We ran hybrid DFT (HSE06) on neutral V(Al) (next to 2 As and 2 P) in Ga₂AlP₂As (space group Pmm2, No. 25) (24-site supercell, all Δμ = 0 relative to the elemental phases) (remark: doubtful: it includes the strain energy of another functional's geometry) and found that its formation energy E_f is 5.08 eV.
We ran r²SCAN+rVV10 on neutral V(Cu) in Ca₂MgCu₂ (space group P-3m1, No. 164) (30-site supercell, all Δμ = 0 relative to the elemental phases) (remark: doubtful) and found that its formation energy E_f is 0.03 eV.
When neutral Oᵢ in WIr₃ (space group Pm-3m, No. 221) (32-atom supercell, W-rich conditions) is calculated with hybrid DFT (HSE06) (remark: doubtful: it includes the strain energy of another functional's geometry), the formation energy E_f is 2.59 eV.
When neutral V(Sc) in cubic Laves phase ScAl₂ (24-atom supercell, Sc-rich conditions) is calculated with MACE-MPA-0 (machine-learned potential), the formation energy E_f is 2.51 eV.
When neutral Ta(Nb) (site 1 of 5) in TaNb₅V₂C₄ (space group Pm, No. 6) (24-site supercell, all Δμ = 0 relative to the elemental phases) is calculated with r²SCAN+D3(BJ), the formation energy E_f is -0.19 eV.
When neutral Mg(Ga) in MgPd₅Ga₂ (space group I4/mmm, No. 139) (32-site supercell, all Δμ = 0 relative to the elemental phases) is calculated with hybrid DFT (HSE06) (remark: doubtful: it includes the strain energy of another functional's geometry), the formation energy E_f is -0.02 eV.
When neutral V(Se) (site 3 of 5) in Cd₄Hg₂Se₅Te (space group Cm, No. 8) (36-site supercell, all Δμ = 0 relative to the elemental phases) is calculated with hybrid DFT (HSE06) (remark: doubtful: it includes the strain energy of another functional's geometry), the formation energy E_f is 2.23 eV.
When neutral Yᵢ in YPt₃P (space group Pm, No. 6) (30-site supercell, all Δμ = 0 relative to the elemental phases) is calculated with DFT (PBEsol), the formation energy E_f is 1.18 eV.
We ran DFT (PBEsol) on neutral V(Se) (site 4 of 4) in BaGe₃Se₄ (space group Pm, No. 6) (32-site supercell, all Δμ = 0 relative to the elemental phases) and found that its formation energy E_f is 2.21 eV.
When a neutral Ge-on-Te antisite (next to 3 Ag and 3 Sb) in Ag4GeSb3Te8 (space group R-3m) (32-atom cell, from the pure elements) is calculated with PET-OMat-S (machine-learned potential), the formation energy E_f is 0.99 eV.
We ran BEEF-vdW on neutral Al(Zr) in Zr₂TiAl₃ (space group P6₃/mmc, No. 194) (36-site supercell, all Δμ = 0 relative to the elemental phases) (remark: doubtful: it includes the strain energy of another functional's geometry) and found that its formation energy E_f is 0.93 eV.
We ran OFR2 on neutral Arᵢ in Sc₃ZnO (space group Pm-3m, No. 221) (40-site supercell, all Δμ = 0 relative to the elemental phases) (remark: doubtful: it includes the strain energy of another functional's geometry) and found that its formation energy E_f is 6.03 eV.